Simulation summary

bare Ru(0001), trimethylaluminium adsorbed on a full inhibitor layer of butanethiol (bound by BuSH → C4H9S* + ½ H2; 5.7 per nm²), less one molecule per cell,, 1.57 nm² cell by transition-state theory on r2SCAN+rVV10 (remark: not checked against measurements; with estimated vibrations) → Arrhenius activation energy of molecular desorption (250 °C) 0.31 eV, log10 of the prefactor of molecular desorption in s⁻¹ (250 °C) 15.9, log10 of the rate constant of molecular desorption in s⁻¹ (150 °C) 12.2, log10 of the rate constant of molecular desorption in s⁻¹ (250 °C) 12.9
a-Al2O3 slab with 7.2 surface OH per nm², bis(cyclopentadienyl)dihydridomolybdenum adsorbed on a full inhibitor layer of acetic acid (bound by AcOH + OH* → C2H3O2* + H2O; 5.4 per nm²), less one molecule per cell,, simulation cell cross-section 1.11 nm² by transition-state theory on optB88-vdW//r2SCAN+rVV10 (remark: not checked against measurements; one patch of a glass that a learned potential made; the reference layer relaxed to a lower form; the slab has a lower form; with estimated vibrations) → Arrhenius activation energy of molecular desorption (250 °C) 0.87 eV, log10 of the rate constant of molecular desorption in s⁻¹ (150 °C) 6.7, log10 of the rate constant of molecular desorption in s⁻¹ (250 °C) 8.7, log10 of the rate constant of molecular desorption in s⁻¹ (350 °C) 10.0
GaN(0001), with OH on three in four of the top Ga atoms and H2O on the rest, aniline adsorbed, 1.05 nm² cell by transition-state theory on HSE06-D3(BJ)//r2SCAN+rVV10 (remark: not checked against measurements; the polar slab has an unscreened field; the slab has a lower form) → Arrhenius activation energy of molecular desorption (250 °C) 0.66 eV, log10 of the rate constant of molecular desorption in s⁻¹ (150 °C) 9.6, log10 of the rate constant of molecular desorption in s⁻¹ (250 °C) 11.1, log10 of the rate constant of molecular desorption in s⁻¹ (350 °C) 12.1, log10 of the rate constant of molecular desorption in s⁻¹ (450 °C) 12.8
a-SiO2 slab with 4.1 surface OH per nm², bis(cyclopentadienyl)ruthenium adsorbed on a full inhibitor layer of bis(dimethylamino)dimethylsilane (bound by SiMe2(NMe2)2 + H* → SiC4H12N* + C2H7N; 2.1 per nm²), simulation cell cross-section 1.45 nm² by transition-state theory on optB88-vdW//r2SCAN+rVV10 (remark: not checked against measurements; one patch of a glass that a learned potential made; the slab has a lower form; with estimated vibrations) → Arrhenius activation energy of molecular desorption (250 °C) 0.87 eV, log10 of the rate constant of molecular desorption in s⁻¹ (150 °C) 5.9, log10 of the rate constant of molecular desorption in s⁻¹ (250 °C) 7.9, log10 of the rate constant of molecular desorption in s⁻¹ (350 °C) 9.2
a-TiO2 slab with 4.1 surface OH per nm², HfCl4 adsorbed on a full inhibitor layer of butanethiol (bound by BuSH + OH* → C4H9S* + H2O; 2.7 per nm²), simulation cell cross-section 1.46 nm² by transition-state theory on r2SCAN+rVV10 (remark: not checked against measurements; one patch of a glass that a learned potential made; with estimated vibrations) → Arrhenius activation energy of molecular desorption (250 °C) 2.03 eV, log10 of the prefactor of molecular desorption in s⁻¹ (250 °C) 17.8, log10 of the rate constant of molecular desorption in s⁻¹ (150 °C) -6.4, log10 of the rate constant of molecular desorption in s⁻¹ (250 °C) -1.7, log10 of the rate constant of molecular desorption in s⁻¹ (350 °C) 1.4
amorphous Si3N4 with surface densities of 4.3 NH2 and 4.3 NH per nm², RuO4 adsorbed on a full inhibitor layer of benzotriazole (bound by benzotriazole + NH2* → C6H4N3* + NH3; 3.4 per nm²), simulation cell cross-section 1.16 nm² by transition-state theory on HSE06-D3(BJ)//r2SCAN+rVV10 (remark: not checked against measurements; one patch of a glass that a learned potential made; the slab has a lower form; with estimated vibrations) → Arrhenius activation energy of molecular desorption (250 °C) 0.53 eV, log10 of the rate constant of molecular desorption in s⁻¹ (150 °C) 9.1, log10 of the rate constant of molecular desorption in s⁻¹ (250 °C) 10.3, log10 of the rate constant of molecular desorption in s⁻¹ (350 °C) 11.1
a-HfO2 slab with 6.7 surface OH per nm², tetrakis(dimethylamido)hafnium adsorbed on a full inhibitor layer of aniline (bound by aniline + OH* → C6H6N* + H2O; 4.2 per nm²), less one molecule per cell,, simulation cell cross-section 1.19 nm² by transition-state theory on r2SCAN+rVV10 (remark: not checked against measurements; one patch of a glass that a learned potential made; with estimated vibrations) → Arrhenius activation energy of molecular desorption (250 °C) 0.82 eV, log10 of the prefactor of molecular desorption in s⁻¹ (250 °C) 19.1, log10 of the rate constant of molecular desorption in s⁻¹ (150 °C) 9.3, log10 of the rate constant of molecular desorption in s⁻¹ (250 °C) 11.2, log10 of the rate constant of molecular desorption in s⁻¹ (350 °C) 12.5
bare (110) face of tungsten, tetrakis(dimethylamido)hafnium adsorbed on a full inhibitor layer of 2,2,6,6-tetramethyl-3,5-heptanedione (enol) (bound by Hthd → C11H19O2* + ½ H2; 1.3 per nm²), simulation cell cross-section 1.48 nm² by transition-state theory on r2SCAN+rVV10 (remark: not checked against measurements; with estimated vibrations) → Arrhenius activation energy of molecular desorption (250 °C) 0.81 eV, log10 of the prefactor of molecular desorption in s⁻¹ (250 °C) 19.1, log10 of the rate constant of molecular desorption in s⁻¹ (150 °C) 9.4, log10 of the rate constant of molecular desorption in s⁻¹ (250 °C) 11.2, log10 of the rate constant of molecular desorption in s⁻¹ (350 °C) 12.5
hydroxylated m-ZrO2(-111) with 4.5 bridging OH/nm², (ethylcyclopentadienyl)(pyrrolyl)ruthenium adsorbed, simulation cell cross-section 1.33 nm² by transition-state theory on HSE06-D3(BJ)//r2SCAN+rVV10 (remark: not checked against measurements) → Arrhenius activation energy of molecular desorption (250 °C) 1.74 eV, log10 of the rate constant of molecular desorption in s⁻¹ (150 °C) -2.1, log10 of the rate constant of molecular desorption in s⁻¹ (250 °C) 1.9, log10 of the rate constant of molecular desorption in s⁻¹ (350 °C) 4.6, log10 of the rate constant of molecular desorption in s⁻¹ (450 °C) 6.5
bare (110) face of molybdenum, tetrakis(dimethylamido)hafnium adsorbed, simulation cell cross-section 1.12 nm² by transition-state theory on rev-vdW-DF2//r2SCAN+rVV10 (remark: this method missed its lab check on desorption) → Arrhenius activation energy of molecular desorption (250 °C) 3.23 eV, log10 of the rate constant of molecular desorption in s⁻¹ (150 °C) -15.3, log10 of the rate constant of molecular desorption in s⁻¹ (250 °C) -7.9, log10 of the rate constant of molecular desorption in s⁻¹ (350 °C) -3.0, log10 of the rate constant of molecular desorption in s⁻¹ (450 °C) 0.6
amorphous WO3 with 4.1 OH/nm² (model of the native oxide on W), MoCl5 adsorbed on a full inhibitor layer of butanethiol (bound by BuSH + OH* → C4H9S* + H2O; 4.1 per nm²), less one molecule per cell,, simulation cell cross-section 1.46 nm² by transition-state theory on HSE06-D3(BJ)//r2SCAN+rVV10 (remark: not checked against measurements; one patch of a glass that a learned potential made; with estimated vibrations) → Arrhenius activation energy of molecular desorption (400 °C) 1.43 eV, log10 of the rate constant of molecular desorption in s⁻¹ (250 °C) 3.5, log10 of the rate constant of molecular desorption in s⁻¹ (400 °C) 6.6, log10 of the rate constant of molecular desorption in s⁻¹ (550 °C) 8.5
bare Si(100) in the p(2×2) buckled-dimer reconstruction, Ge2H6 adsorbed, simulation cell cross-section 1.18 nm² by transition-state theory on optB88-vdW//r2SCAN+rVV10 (remark: not checked against measurements) → Arrhenius activation energy of molecular desorption (250 °C) 0.68 eV, log10 of the rate constant of molecular desorption in s⁻¹ (150 °C) 7.9, log10 of the rate constant of molecular desorption in s⁻¹ (250 °C) 9.5, log10 of the rate constant of molecular desorption in s⁻¹ (350 °C) 10.5, log10 of the rate constant of molecular desorption in s⁻¹ (450 °C) 11.3
bare C54-TiSi2(001) slab, bis(acetylacetonato)dioxomolybdenum adsorbed, simulation cell cross-section 1.57 nm² by transition-state theory on optB88-vdW//r2SCAN+rVV10 (remark: not checked against measurements; includes a rearrangement of the surface; the slab has a lower form) → Arrhenius activation energy of molecular desorption (250 °C) 4.30 eV, log10 of the rate constant of molecular desorption in s⁻¹ (150 °C) -28.8, log10 of the rate constant of molecular desorption in s⁻¹ (250 °C) -19.0, log10 of the rate constant of molecular desorption in s⁻¹ (350 °C) -12.4, log10 of the rate constant of molecular desorption in s⁻¹ (450 °C) -7.6
bare (111) face of copper, RuO4 adsorbed on a full inhibitor layer of ethanol (bound by EtOH → C2H5O* + ½ H2; 4.7 per nm²), simulation cell cross-section 1.48 nm² by transition-state theory on rev-vdW-DF2//r2SCAN+rVV10 (remark: not checked against measurements; the inhibitors move aside, over an unknown barrier; with estimated vibrations) → Arrhenius activation energy of molecular desorption (250 °C) 2.30 eV, log10 of the rate constant of molecular desorption in s⁻¹ (150 °C) -10.4, log10 of the rate constant of molecular desorption in s⁻¹ (250 °C) -5.1, log10 of the rate constant of molecular desorption in s⁻¹ (350 °C) -1.6
pristine TiN(100), bis(cyclopentadienyl)ruthenium adsorbed on a full inhibitor layer of acetylacetone (enol) (bound by Hacac → C5H7O2* + ½ H2; 3.4 per nm²), simulation cell cross-section 1.78 nm² by transition-state theory on rev-vdW-DF2//r2SCAN+rVV10 (remark: not checked against measurements; with estimated vibrations) → Arrhenius activation energy of molecular desorption (250 °C) 0.39 eV, log10 of the rate constant of molecular desorption in s⁻¹ (150 °C) 11.6, log10 of the rate constant of molecular desorption in s⁻¹ (250 °C) 12.5, log10 of the rate constant of molecular desorption in s⁻¹ (350 °C) 13.1